Calculated properties

compound; system; theory; remark; −E_form per atom of the adsorbed cluster, relative to isolated adatoms (positive = stable) [eV]; E_f/atom, referenced to the bulk metal [eV]; per-atom atomization energy of the supported cluster, to free atoms and the bare surface [eV]
3-atom Mo cluster on bare β-Si₃N₄(0001); most favorable adsorption geometry found, cluster unreacted with the surface; PBEsol; "the same calculation in r2SCAN+rVV10 missed its lab check; the surface is metastable, as it has a lower form"; 0.20; 0.91; 6.21